Relaxed structures from a DFT study of a Si vacancy near the interface of pseudomorphic Si0.5Ge0.5 on Si(001)

They can include metastable forms and reference structures, such as a clean host or a free molecule. Learned potentials proposed many of the starting structures, and made any amorphous part.

A periodic cell (Ge60Si179, charge +1, net moment 1 μB), relaxed in r2SCAN:
239
Lattice="12.174 0 0 0 12.174 0 0 0 33.1968" pbc="T T T"
Ge 7.908 0.595 0.695
Si 11.588 1.819 0.679
Si 3.044 3.023 0.735
Si 6.673 4.266 0.676
Ge 10.341 5.471 0.671
Ge 1.831 6.672 0.72
Si 5.464 7.965 0.692
Ge 9.114 9.161 0.704
Ge 0.626 10.312 0.704
Si 4.268 11.573 0.73
Ge 0.024 0.022 2.119
Si 3.653 1.209 2.119
Ge 7.249 2.453 2.115
Ge 10.994 3.629 2.107
Si 2.413 4.818 2.118
Ge 6.074 6.11 2.061
Ge 9.782 7.317 2.137
Si 1.226 8.498 2.132
Si 4.892 9.763 2.105
Si 8.479 10.96 2.133
Si 1.862 0.616 3.521
Si 5.445 1.794 3.526
Ge 9.124 3.044 3.528
Si 0.623 4.26 3.527
Ge 4.228 5.478 3.507
Ge 7.897 6.731 3.537
Si 11.632 7.882 3.526
Ge 3.056 9.151 3.518
Si 6.681 10.363 3.522
Ge 10.316 11.559 3.514
Si 6.081 0.001 4.913
Si 0.019 6.067 4.9
Si 3.646 7.306 4.913
Si 7.285 8.565 4.914
Ge 10.99 9.705 4.919
Si 2.466 11.006 4.917
Ge 9.722 1.215 5.002
Ge 1.222 2.43 4.951
Ge 4.862 3.621 4.953
Ge 8.494 4.873 4.976
Si 7.849 0.622 6.343
Ge 1.841 6.662 6.322
Ge 5.471 7.902 6.306
Ge 9.121 9.099 6.34
Ge 0.643 10.424 6.344
Si 4.267 11.6 6.291
Si 11.573 1.821 6.383
Si 3.035 3.058 6.372
Si 6.683 4.223 6.368
Ge 10.389 5.482 6.36
Si 7.261 2.419 7.739
Si 10.989 3.63 7.741
Ge 1.203 8.527 7.747
Ge 4.854 9.78 7.717
Ge 8.553 11 7.748
Si 0.009 0.047 7.797
Ge 3.656 1.22 7.759
Si 2.46 4.85 7.759
Ge 6.077 6.049 7.776
Si 9.716 7.284 7.775
Ge 9.129 3.023 9.098
Si 7.918 6.698 9.144
Si 1.818 0.628 9.176
Si 5.479 1.869 9.166
Ge 0.628 4.243 9.171
Si 4.237 5.437 9.173
Ge 11.527 7.91 9.192
Ge 3.034 9.156 9.19
Ge 6.702 10.372 9.169
Si 10.387 11.567 9.165
Ge 8.512 4.875 10.543
Si 2.401 11.004 10.549
Ge 6.109 0.066 10.596
Ge 9.752 1.205 10.589
Si 1.266 2.424 10.596
Si 4.82 3.633 10.572
Si 0.038 6.082 10.575
Ge 3.656 7.266 10.595
Ge 7.313 8.501 10.592
Si 10.92 9.761 10.569
Si 7.94 0.628 12.023
Ge 11.62 1.84 12.021
Si 3.036 3.038 12.008
Ge 6.657 4.228 11.972
Ge 10.38 5.495 11.96
Si 1.82 6.646 11.986
Si 5.48 7.89 11.988
Si 9.134 9.187 11.978
Ge 0.588 10.372 11.953
Ge 4.208 11.611 11.967
Si 3.625 1.231 13.409
Si 7.332 2.431 13.389
Si 2.433 4.863 13.398
Ge 6.051 6.088 13.433
Ge 9.716 7.34 13.382
Ge 1.218 8.492 13.364
Ge 4.864 9.736 13.358
Si 8.56 10.983 13.372
Si 12.158 12.154 13.415
Ge 10.988 3.704 13.476
Ge 1.799 0.567 14.824
Ge 5.479 1.833 14.784
Si 9.103 3.076 14.786
Si 4.207 5.463 14.826
Si 7.921 6.664 14.784
Ge 11.558 7.952 14.846
Ge 3.049 9.082 14.835
Ge 6.72 10.388 14.763
Si 10.354 11.568 14.777
Si 0.67 4.351 14.857
Ge 9.71 1.224 16.165
Ge 1.22 2.473 16.218
Si 4.878 3.677 16.185
Si 8.541 4.878 16.172
Ge 7.319 8.499 16.156
Si 10.937 9.789 16.221
Si 6.057 12.173 16.197
Si 3.654 7.266 16.25
Ge 2.346 10.853 16.347
Ge 0.12 6.195 16.365
Si 6.713 4.275 17.537
Si 5.496 7.892 17.544
Si 9.122 9.149 17.548
Si 7.868 0.601 17.562
Si 11.541 1.83 17.571
Si 3.087 3.071 17.572
Si 10.353 5.48 17.568
Si 4.259 11.554 17.585
Si 0.468 10.182 17.783
Si 1.968 6.933 17.868
Si 3.652 1.222 18.927
Si 7.296 2.443 18.907
Si 10.952 3.655 18.933
Si 2.48 4.898 18.949
Si 6.113 6.084 18.916
Si 9.756 7.333 18.89
Si 4.854 9.696 18.899
Si 8.489 10.955 18.915
Si 12.132 12.164 18.932
Si 2.943 8.903 20.036
Si 11.641 8.082 20.08
Si 1.81 0.585 20.257
Si 5.483 1.816 20.277
Si 9.118 3.052 20.276
Si 0.626 4.274 20.263
Si 4.315 5.437 20.306
Si 7.936 6.709 20.274
Si 6.672 10.324 20.278
Si 10.298 11.6 20.29
Si 0.046 6.197 21.507
Si 2.385 10.814 21.476
Si 9.708 1.239 21.649
Si 1.216 2.427 21.624
Si 8.534 4.885 21.627
Si 3.66 7.283 21.596
Si 7.306 8.516 21.632
Si 10.95 9.755 21.591
Si 6.072 12.152 21.623
Si 4.898 3.621 21.658
Si 10.389 5.534 22.922
Si 0.607 10.336 22.949
Si 4.211 11.493 22.903
Si 7.891 0.602 22.997
Si 11.561 1.832 22.982
Si 3.042 3.03 22.984
Si 6.717 4.258 23.002
Si 1.832 6.699 22.958
Si 5.476 7.912 22.977
Si 9.135 9.123 22.976
Si 3.631 1.167 24.299
Si 10.974 3.688 24.31
Si 2.428 4.866 24.33
Si 6.082 6.084 24.343
Si 9.75 7.306 24.335
Si 1.215 8.519 24.328
Si 4.858 9.731 24.328
Si 8.526 10.952 24.34
Si 0.005 12.167 24.325
Si 7.306 2.429 24.358
Si 1.823 0.601 25.695
Si 5.46 1.799 25.677
Si 9.147 3.056 25.687
Si 0.61 4.267 25.701
Si 4.252 5.473 25.696
Si 7.916 6.693 25.697
Si 11.571 7.915 25.703
Si 3.037 9.126 25.696
Si 6.691 10.34 25.691
Si 10.356 11.56 25.696
Si 4.857 3.633 27.045
Si 9.754 1.223 27.053
Si 1.219 2.434 27.056
Si 8.522 4.865 27.062
Si -0.001 6.089 27.069
Si 3.645 7.299 27.059
Si 7.302 8.517 27.058
Si 10.957 9.739 27.067
Si 2.434 10.953 27.059
Si 6.085 12.167 27.055
Si 7.915 0.611 28.41
Si 11.574 1.825 28.425
Si 3.041 3.041 28.423
Si 6.688 4.244 28.413
Si 10.345 5.476 28.428
Si 1.825 6.698 28.432
Si 5.473 7.902 28.417
Si 9.125 9.132 28.425
Si 0.613 10.35 28.425
Si 4.26 11.561 28.42
Si 0.014 0.002 29.791
Si 3.651 1.214 29.786
Si 7.299 2.425 29.788
Si 10.96 3.649 29.791
Si 2.438 4.87 29.79
Si 6.076 6.072 29.779
Si 9.728 7.302 29.789
Si 1.218 8.529 29.791
Si 4.869 9.73 29.776
Si 8.52 10.964 29.785
Si 9.129 3.035 31.147
Si 7.895 6.69 31.147
Si 11.559 7.917 31.141
Si 6.686 10.349 31.141
Si 10.356 11.572 31.141
Si 1.839 0.604 31.165
Si 5.467 1.825 31.157
Si 0.618 4.252 31.151
Si 4.259 5.476 31.163
Si 3.05 9.132 31.152
Si 9.765 1.22 32.516
Si 1.237 2.433 32.531
Si 4.847 3.645 32.534
Si 8.485 4.852 32.5
Si 0.005 6.089 32.486
Si 3.668 7.316 32.52
Si 7.277 8.521 32.506
Si 10.954 9.745 32.496
Si 2.474 10.956 32.528
Si 6.057 12.163 32.511

A periodic cell (Ge60Si179, charge +1, net moment 1 μB), relaxed in r2SCAN:
239
Lattice="12.174 0 0 0 12.174 0 0 0 33.1968" pbc="T T T"
Ge 7.909 0.59 0.696
Si 11.59 1.812 0.68
Si 3.045 3.018 0.736
Si 6.675 4.261 0.678
Ge 10.345 5.465 0.672
Ge 1.833 6.665 0.721
Si 5.466 7.959 0.694
Ge 9.116 9.155 0.706
Ge 0.628 10.305 0.705
Si 4.268 11.567 0.731
Ge 0.026 0.016 2.116
Si 3.653 1.204 2.117
Ge 7.251 2.448 2.113
Ge 10.996 3.623 2.104
Si 2.415 4.813 2.117
Ge 6.077 6.106 2.06
Ge 9.786 7.312 2.134
Si 1.229 8.493 2.13
Si 4.894 9.759 2.102
Si 8.481 10.957 2.13
Si 1.863 0.612 3.519
Si 5.445 1.791 3.523
Ge 9.126 3.041 3.525
Si 0.625 4.257 3.524
Ge 4.231 5.476 3.504
Ge 7.901 6.73 3.533
Si 11.635 7.879 3.523
Ge 3.058 9.148 3.514
Si 6.683 10.363 3.516
Ge 10.318 11.556 3.512
Si 6.081 -0.001 4.907
Ge 1.221 2.428 4.945
Ge 4.862 3.62 4.947
Si 0.023 6.065 4.893
Si 3.649 7.306 4.906
Si 7.29 8.567 4.904
Ge 10.994 9.703 4.911
Si 2.468 11.004 4.91
Ge 9.723 1.212 4.994
Ge 8.496 4.871 4.969
Si 7.849 0.622 6.335
Ge 1.844 6.664 6.314
Ge 5.478 7.907 6.294
Ge 9.125 9.099 6.333
Ge 0.644 10.423 6.338
Si 4.267 11.6 6.285
Si 11.573 1.82 6.377
Si 3.035 3.059 6.364
Si 6.686 4.222 6.36
Ge 10.391 5.482 6.351
Ge 3.654 1.223 7.747
Si 7.26 2.418 7.729
Si 10.988 3.632 7.73
Si 2.462 4.854 7.747
Ge 1.206 8.529 7.737
Ge 4.857 9.781 7.705
Ge 8.555 11.001 7.736
Si 0.008 0.045 7.787
Ge 6.086 6.057 7.757
Si 9.723 7.285 7.763
Ge 9.129 3.024 9.088
Si 4.247 5.448 9.149
Si 7.925 6.698 9.133
Si 1.818 0.631 9.163
Si 5.479 1.868 9.153
Ge 0.628 4.249 9.157
Ge 11.53 7.912 9.182
Ge 3.038 9.159 9.179
Ge 6.703 10.373 9.159
Si 10.385 11.571 9.157
Si 4.833 3.65 10.54
Ge 8.517 4.879 10.531
Si 2.403 11.008 10.532
Ge 6.107 0.064 10.582
Ge 9.75 1.212 10.577
Si 1.265 2.43 10.575
Si 0.039 6.087 10.562
Ge 3.659 7.268 10.576
Ge 7.324 8.502 10.576
Si 10.915 9.764 10.552
Ge 0.581 10.39 11.928
Si 7.934 0.631 12.009
Ge 11.622 1.854 12.006
Si 3.053 3.055 11.96
Ge 6.664 4.224 11.963
Ge 10.384 5.5 11.957
Si 1.824 6.651 11.97
Si 5.486 7.882 11.973
Si 9.137 9.189 11.975
Ge 4.206 11.605 11.959
Ge 1.197 8.506 13.324
Ge 4.879 9.72 13.343
Si 3.653 1.269 13.354
Si 7.348 2.436 13.38
Si 2.438 4.858 13.366
Ge 6.066 6.093 13.422
Ge 9.711 7.34 13.379
Si 8.547 10.988 13.351
Si 12.152 12.172 13.386
Ge 11.003 3.723 13.474
Ge 1.826 0.635 14.733
Si 10.34 11.576 14.746
Ge 5.496 1.834 14.77
Si 9.124 3.082 14.784
Si 4.199 5.446 14.815
Si 7.919 6.665 14.8
Ge 11.576 7.933 14.847
Ge 3.023 9.063 14.81
Ge 6.718 10.375 14.771
Si 0.697 4.382 14.866
Si 6.08 0.004 16.19
Ge 9.729 1.229 16.156
Ge 1.24 2.488 16.193
Si 4.9 3.67 16.176
Si 8.589 4.89 16.169
Si 3.559 7.22 16.203
Ge 7.264 8.479 16.181
Si 10.902 9.794 16.157
Ge 2.421 10.963 16.189
Ge 0.29 6.264 16.404
Si 6.742 4.275 17.531
Si 0.553 10.327 17.539
Si 7.893 0.597 17.555
Si 11.571 1.826 17.562
Si 3.108 3.05 17.568
Si 10.435 5.496 17.56
Si 5.377 7.852 17.574
Si 9.123 9.127 17.563
Si 4.279 11.555 17.56
Si 1.168 8.419 18.763
Si 3.672 1.205 18.919
Si 7.308 2.435 18.9
Si 10.964 3.649 18.919
Si 2.465 4.868 18.891
Si 6.086 6.061 18.917
Si 9.732 7.29 18.908
Si 4.851 9.714 18.907
Si 8.503 10.946 18.913
Si 12.164 12.166 18.917
Si 0.634 4.255 20.244
Si 11.58 7.868 20.234
Si 2.993 9.047 20.182
Si 1.831 0.589 20.256
Si 5.491 1.818 20.274
Si 9.132 3.033 20.268
Si 4.261 5.454 20.271
Si 7.908 6.683 20.27
Si 6.684 10.32 20.27
Si 10.338 11.55 20.267
Si 9.735 1.204 21.63
Si 1.225 2.42 21.618
Si 4.872 3.631 21.638
Si 8.521 4.857 21.629
Si 0.009 6.063 21.621
Si 3.644 7.285 21.612
Si 7.302 8.503 21.632
Si 10.969 9.716 21.604
Si 2.411 10.902 21.58
Si 6.087 12.153 21.624
Si 7.912 0.586 22.988
Si 11.568 1.811 22.98
Si 3.043 3.023 22.987
Si 6.699 4.245 22.993
Si 10.353 5.46 22.983
Si 1.828 6.676 22.985
Si 5.47 7.896 22.981
Si 9.141 9.103 22.976
Si 0.608 10.322 22.976
Si 4.248 11.524 22.955
Si 3.643 1.183 24.329
Si 7.306 2.414 24.349
Si 10.959 3.635 24.347
Si 2.435 4.85 24.349
Si 6.083 6.071 24.347
Si 9.744 7.284 24.347
Si 1.217 8.502 24.346
Si 4.867 9.721 24.341
Si 8.531 10.934 24.342
Si 0.001 12.155 24.34
Si 1.825 0.591 25.703
Si 5.473 1.797 25.695
Si 9.133 3.024 25.709
Si 0.608 4.247 25.71
Si 4.26 5.458 25.709
Si 7.913 6.678 25.706
Si 11.567 7.898 25.711
Si 3.043 9.114 25.705
Si 6.698 10.327 25.7
Si 10.351 11.547 25.707
Si 9.743 1.2 27.073
Si 1.22 2.421 27.067
Si 4.869 3.626 27.063
Si 8.521 4.85 27.07
Si 0 6.073 27.075
Si 3.649 7.287 27.066
Si 7.304 8.504 27.067
Si 10.957 9.725 27.074
Si 2.436 10.942 27.065
Si 6.089 12.154 27.063
Si 7.91 0.593 28.429
Si 11.571 1.812 28.432
Si 3.046 3.03 28.43
Si 6.694 4.237 28.429
Si 10.346 5.463 28.434
Si 1.827 6.686 28.435
Si 5.476 7.892 28.425
Si 9.126 9.118 28.433
Si 0.614 10.339 28.43
Si 4.262 11.55 28.426
Si 3.653 1.203 29.791
Si 7.301 2.414 29.799
Si 10.961 3.637 29.796
Si 2.441 4.86 29.793
Si 6.08 6.066 29.788
Si 9.731 7.29 29.793
Si 1.22 8.518 29.794
Si 4.87 9.721 29.781
Si 8.52 10.948 29.796
Si 0.014 12.165 29.796
Si 11.561 7.907 31.144
Si 6.685 10.338 31.149
Si 10.357 11.562 31.147
Si 1.839 0.595 31.168
Si 5.468 1.817 31.164
Si 9.132 3.025 31.154
Si 0.621 4.243 31.154
Si 4.261 5.468 31.167
Si 7.899 6.683 31.153
Si 3.051 9.123 31.155
Si 9.768 1.211 32.518
Si 1.238 2.425 32.532
Si 4.848 3.638 32.538
Si 8.488 4.845 32.504
Si 0.008 6.081 32.487
Si 3.67 7.309 32.522
Si 7.279 8.512 32.511
Si 10.957 9.736 32.498
Si 2.474 10.948 32.529
Si 6.058 12.155 32.514

A periodic cell (Ge60Si179, charge +1, net moment 1 μB), relaxed in r2SCAN:
239
Lattice="12.174 0 0 0 12.174 0 0 0 33.1968" pbc="T T T"
Ge 7.909 0.6 0.698
Si 11.589 1.823 0.682
Si 3.045 3.027 0.737
Si 6.674 4.27 0.68
Ge 10.344 5.476 0.675
Ge 1.834 6.676 0.723
Si 5.466 7.97 0.694
Ge 9.117 9.166 0.708
Ge 0.628 10.315 0.706
Si 4.268 11.577 0.732
Ge 0.021 0.024 2.118
Si 3.651 1.211 2.119
Ge 7.247 2.456 2.116
Ge 10.993 3.632 2.108
Si 2.412 4.821 2.119
Ge 6.073 6.114 2.061
Ge 9.781 7.32 2.137
Si 1.225 8.501 2.132
Si 4.89 9.766 2.104
Si 8.476 10.964 2.134
Si 1.86 0.615 3.521
Si 5.443 1.793 3.526
Ge 9.123 3.043 3.529
Si 0.624 4.26 3.528
Ge 4.228 5.478 3.508
Ge 7.897 6.731 3.536
Si 11.632 7.881 3.526
Ge 3.054 9.15 3.517
Si 6.678 10.363 3.52
Ge 10.314 11.558 3.514
Ge 1.219 2.428 4.949
Si 0.016 6.065 4.898
Si 3.641 7.305 4.91
Si 7.278 8.562 4.91
Ge 10.985 9.702 4.914
Si 2.46 11.004 4.912
Si 6.075 12.173 4.91
Ge 9.718 1.212 4.998
Ge 4.857 3.619 4.952
Ge 8.49 4.872 4.973
Si 7.844 0.615 6.338
Ge 1.838 6.657 6.321
Ge 5.466 7.897 6.303
Ge 9.116 9.09 6.333
Ge 0.638 10.417 6.34
Si 4.26 11.594 6.286
Si 11.57 1.815 6.38
Si 3.032 3.052 6.372
Si 6.681 4.217 6.365
Ge 10.386 5.476 6.357
Si 7.255 2.411 7.732
Si 10.984 3.622 7.735
Ge 1.194 8.521 7.743
Ge 4.843 9.774 7.709
Ge 8.541 10.988 7.737
Si 0 0.037 7.79
Ge 3.65 1.212 7.755
Si 2.454 4.844 7.757
Ge 6.07 6.043 7.769
Si 9.709 7.277 7.768
Ge 9.124 3.008 9.091
Si 7.91 6.689 9.136
Si 1.811 0.614 9.168
Si 5.477 1.855 9.161
Ge 0.622 4.231 9.168
Si 4.233 5.426 9.169
Ge 11.519 7.899 9.186
Ge 3.026 9.146 9.185
Ge 6.69 10.362 9.159
Si 10.377 11.547 9.151
Ge 8.504 4.864 10.527
Si 2.391 10.992 10.543
Ge 6.101 0.053 10.591
Ge 9.734 1.179 10.571
Si 1.256 2.408 10.587
Si 4.815 3.619 10.564
Si 0.027 6.071 10.568
Ge 3.648 7.256 10.588
Ge 7.299 8.494 10.578
Si 10.907 9.749 10.561
Ge 10.366 5.481 11.95
Ge 0.577 10.354 11.945
Si 7.934 0.605 12.022
Ge 11.606 1.798 11.995
Si 3.032 3.012 11.997
Ge 6.657 4.208 11.962
Si 1.812 6.629 11.973
Si 5.473 7.878 11.979
Si 9.117 9.176 11.964
Ge 4.2 11.596 11.96
Ge 4.859 9.725 13.35
Si 3.614 1.21 13.41
Si 7.323 2.413 13.383
Ge 10.955 3.657 13.43
Si 2.426 4.842 13.376
Ge 6.048 6.072 13.416
Ge 9.687 7.331 13.365
Ge 1.206 8.474 13.351
Si 8.556 10.964 13.376
Si 12.148 12.132 13.412
Ge 1.792 0.528 14.828
Ge 5.471 1.816 14.779
Si 9.094 3.051 14.782
Si 0.645 4.264 14.783
Si 4.206 5.438 14.801
Si 7.903 6.655 14.784
Ge 11.532 7.936 14.813
Ge 3.039 9.069 14.816
Ge 6.712 10.374 14.763
Si 10.357 11.536 14.786
Ge 9.708 1.203 16.164
Ge 1.21 2.444 16.209
Si 4.866 3.664 16.178
Si 8.517 4.859 16.162
Ge 0.025 6.089 16.233
Si 3.644 7.25 16.215
Ge 7.29 8.487 16.167
Si 10.943 9.755 16.235
Si 6.054 12.163 16.195
Ge 2.344 10.818 16.358
Si 6.696 4.267 17.532
Si 9.112 9.134 17.546
Si 7.866 0.592 17.563
Si 11.545 1.796 17.574
Si 3.08 3.049 17.56
Si 10.325 5.449 17.555
Si 1.865 6.713 17.625
Si 5.457 7.886 17.559
Si 4.256 11.551 17.584
Si 0.485 10.107 17.824
Si 3.655 1.219 18.93
Si 7.296 2.442 18.904
Si 10.954 3.637 18.926
Si 2.466 4.878 18.937
Si 6.12 6.088 18.913
Si 9.79 7.331 18.881
Si 4.856 9.716 18.914
Si 8.502 10.952 18.917
Si 12.151 12.132 18.941
Si 11.717 8.108 20.027
Si 1.812 0.617 20.27
Si 5.482 1.833 20.28
Si 9.119 3.055 20.274
Si 0.618 4.283 20.262
Si 4.303 5.475 20.288
Si 7.958 6.718 20.264
Si 3.044 9.1 20.26
Si 6.686 10.339 20.286
Si 10.309 11.602 20.295
Si 0.063 6.222 21.491
Si 6.084 0.001 21.63
Si 9.719 1.247 21.65
Si 1.217 2.454 21.631
Si 4.891 3.654 21.648
Si 8.543 4.896 21.624
Si 3.667 7.306 21.625
Si 7.321 8.524 21.63
Si 10.984 9.756 21.576
Si 2.415 10.941 21.599
Si 10.403 5.554 22.91
Si 7.905 0.617 23.002
Si 11.566 1.847 22.989
Si 3.049 3.054 22.989
Si 6.72 4.277 22.996
Si 1.833 6.717 22.97
Si 5.499 7.925 22.992
Si 9.16 9.132 22.966
Si 0.604 10.362 22.981
Si 4.256 11.558 22.974
Si 0.001 0.017 24.346
Si 3.649 1.22 24.34
Si 10.982 3.709 24.307
Si 2.434 4.886 24.339
Si 9.761 7.318 24.335
Si 1.223 8.537 24.34
Si 4.874 9.746 24.345
Si 8.54 10.96 24.336
Si 7.313 2.449 24.356
Si 6.096 6.096 24.354
Si 1.829 0.621 25.707
Si 5.48 1.833 25.703
Si 9.155 3.077 25.686
Si 0.615 4.282 25.706
Si 4.262 5.49 25.704
Si 7.931 6.707 25.703
Si 11.576 7.928 25.71
Si 3.047 9.141 25.706
Si 6.71 10.352 25.7
Si 10.355 11.578 25.709
Si 6.095 0.007 27.061
Si 9.753 1.243 27.058
Si 1.222 2.452 27.065
Si 4.869 3.66 27.065
Si 8.531 4.879 27.069
Si 0.005 6.103 27.075
Si 3.653 7.314 27.067
Si 7.313 8.529 27.066
Si 10.962 9.753 27.074
Si 2.441 10.969 27.065
Si 7.92 0.626 28.419
Si 11.576 1.839 28.431
Si 3.047 3.056 28.431
Si 6.7 4.264 28.427
Si 10.354 5.488 28.436
Si 1.832 6.709 28.437
Si 5.483 7.915 28.423
Si 9.133 9.143 28.434
Si 0.619 10.362 28.43
Si 4.268 11.573 28.425
Si 0.016 0.013 29.794
Si 3.655 1.225 29.789
Si 7.302 2.438 29.796
Si 10.963 3.66 29.798
Si 2.442 4.882 29.797
Si 6.083 6.088 29.789
Si 9.734 7.312 29.796
Si 1.222 8.54 29.795
Si 4.874 9.742 29.78
Si 8.525 10.976 29.79
Si 11.565 7.925 31.146
Si 6.69 10.359 31.145
Si 10.36 11.581 31.147
Si 1.842 0.613 31.167
Si 5.47 1.835 31.162
Si 9.133 3.044 31.154
Si 0.623 4.261 31.157
Si 4.264 5.486 31.168
Si 7.902 6.701 31.155
Si 3.055 9.14 31.155
Si 9.766 1.227 32.52
Si 1.238 2.44 32.534
Si 4.848 3.653 32.538
Si 8.487 4.86 32.506
Si 0.007 6.096 32.49
Si 3.67 7.324 32.523
Si 7.28 8.531 32.51
Si 10.956 9.753 32.499
Si 2.474 10.963 32.529
Si 6.058 12.17 32.514
